## ZnInGaO4 in R3m, Ce on Zn's site
DFT (r2SCAN) results
distance from the Ce atom to its nearest neighbour, O (charge +2): 2.09 Å
displacement of the Ce atom from the lattice site (charge +2): 0.07 Å

## amorphous Al₂O₃ surface with an OH density of 7.2 nm⁻², reaction MoCl5 → MoCl4* + Cl* at a full inhibitor layer of bis(dimethylamino)dimethylsilane (bound by SiMe2(NMe2)2 + H* → SiC4H12N* + C2H7N; 1.8 per nm²), less one molecule per cell,, 1.11 nm² cell, gas at 10 Pa
transition-state theory on rev-vdW-DF2//r2SCAN+rVV10 results
remark: not checked against measurements; one patch of a glass that a learned potential made; the slab has a lower form; with estimated vibrations
log10 of the rate constant of the reaction from the adsorbed state in s⁻¹ (400 °C): 4.9

## inward hopping of H at the Si termination of tetragonal MoSi₂(112), 1.2 H atoms/nm², from its most stable site on the surface to that up to 2.15 Å deep
BEEF-vdW on rescaled rev-vdW-DF2 geometries results
remark: not checked against measurements
overall barrier (without zero-point energy): 1.88 eV

## the gas-phase reaction Ti(OMe)4(NMe3) → Ti(OMe)4 + NMe3
ωB97M-V//PBE0-D3(BJ) results
remark: not checked against measurements
bond dissociation enthalpy at 298 K: 63.3 kJ/mol
Gibbs energy of reaction at 298 K and 1 bar: 7 kJ/mol
Gibbs energy of reaction at 500 K and 1 bar: -28 kJ/mol
Gibbs energy of reaction at 700 K and 1 bar: -63 kJ/mol